r2SCAN meta-GGA run on ordered Ta0.5Nb0.5C (space group #160) finished: calculated band gap with SOC = 0.00 eV
r2SCAN meta-GGA run on Fe3SnGe (space group #166) finished: G = 50.8 GPa, elastic modulus (E) = 129 GPa, transverse contraction ratio = 0.27, crystallographic density Dx = 7.79 g/cm3, bulk modulus under hydrostatic loading = 92.9 GPa, universal anisotropy = 1.3
r2SCAN meta-GGA run on Sr2AgAu2 (space group Immm) finished: width of the hyperbolic frequency range = 0.00 eV, average interband ε₂ between 800 and 2500 nm = 30
r2SCAN meta-GGA run on BaAu2Zn (space group R-3m) finished: reflectance (λ = 450 nm) = 53 %, reflectance (λ = 550 nm) = 59 %, reflectance (λ = 633 nm) = 61 %, reflectance (λ = 650 nm) = 61 %
r2SCAN meta-GGA run on La11In9Al4 (space group #65) finished: average volume per atom = 29.1 Å³/atom
r2SCAN meta-GGA run on CaPdAgZn (space group R3m) finished: average volume per atom = 20.7 Å³/atom
r2SCAN meta-GGA run on HfNF (space group #14) finished: second-order elastic constant C46 = 0.1 GPa
r2SCAN meta-GGA run on MgZrPd2Zn2 (space group #164) finished: reflectance (λ = 450 nm) = 50 %, reflectance (λ = 550 nm) = 48 %, reflectance (λ = 633 nm) = 52 %, reflectance (λ = 650 nm) = 56 %